First-principles data

With the mean of r2SCAN and BEEF-vdW, we obtain for the tungsten (110) surface with adsorbed O from an O$_2$ exposure of 2 × 10⁻⁶ Torr·s at 600 K an adsorption energy of the last O atoms of -4.15 eV and a mean O adsorption energy of -4.09 eV.